DFT results

Nb4Ga2GeC (P-3m1)
functional: PBEsol
formation energy: -0.4 eV per atom

Al₃NiRu₂U₃ (P6̄2m)
functional: LDA
remark: doubtful: it includes the strain energy of another functional's geometry
formation energy: -0.2 eV per atom

MnCu4In3 (P3m1)
functional: PBEsol
formation energy: 0.3 eV per atom

Ti₃YN₄ (P6₃/mmc)
functional: HSE06
formation energy: -1.7 eV per atom

Cr2HgN (Pmmn)
functional: OFR2
remark: doubtful: it includes the strain energy of another functional's geometry
formation energy: -0.1 eV per atom

PtMo₂VSe₈ (P2/m)
functional: MACE-MPA-0 (machine-learned potential)
remark: doubtful: it includes the strain energy of another functional's geometry
formation energy: -0.4 eV per atom

InIr₂U₂ (P4/mbm)
functional: PBEsol
formation energy: -0.3 eV per atom

Li₂BaO₂ (I4₁/amd)
functional: WC
formation energy: -2.1 eV per atom